HSE06 gives K2 N2 O8 Ti5 in Cm a computed electronic band gap of 3.27 eV. HSE06 predicts that VMoSeS3 in P3m1 has a computed electronic band gap of 0.55 eV. r2SCAN+rVV10 gives Br6 In2 Zr1 in Fm-3m a computed electronic band gap of 2.73 eV. HSE06 gives Pd1 Se3 Sr1 Zr1 in Cmcm a computed electronic band gap of 0.25 eV.